{"formula": "N₆Nb₅Ta", "sg": "Cm, no. 8", "xc": "r2SCAN meta-GGA", "cell length a [Å]": 12.30, "unit-cell parameter b [Å]": 2.966, "c-axis lattice parameter [Å]": 7.591}
{"formula": "GePd₂Si", "sg": "Pmn2₁, no. 31", "xc": "DFT (PBE)", "cell length a [Å]": 3.461, "unit-cell parameter b [Å]": 5.829, "c-axis lattice parameter [Å]": 6.276, "density ρ [g/cc]": 8.226, "average distance from each atom to its closest neighbor [Å]": 2.498, "shortest interatomic distance [Å]": 2.454}
{"formula": "YSc3InN5", "sg": "R3m", "case": "S substituting for N (site 5 of 5), 1 in 20", "xc": "DFT (PBE)", "cell length a [Å]": 3.310, "c-axis lattice parameter [Å]": 40.23, "average of the 6 shortest interatomic distances from the doping site [Å]": 2.460, "lattice volume change on a per-atom basis [%]": 2.341}
{"formula": "C₄Si₃Sn", "sg": "P4̄3m, no. 215", "case": "carbon-site nitrogen (N_{C}), 1 in every 16 substituted", "xc": "r2SCAN meta-GGA", "cell length a [Å]": 4.518, "average of the 4 shortest interatomic distances from the doping site [Å]": 1.995, "lattice volume change on a per-atom basis [%]": -0.484}